First-principles data

Y6ScGaN8 (space group P2/m); evGW@r²SCAN; calculated band gap: 0.98 eV
La2YMn4Sn4 (space group Immm), at 6 GPa; HISS (remark: not the ground state); calculated band gap: 0.00 eV